Calculated properties

NH(ads) on freestanding ML-MoS2, molecular adsorption, coverage 0.72 nm⁻² by r²SCAN+rVV10 => shortest N_ads–S_surf bond distance 1.55 angstrom, largest N-H bond length change upon adsorption -0.018 angstrom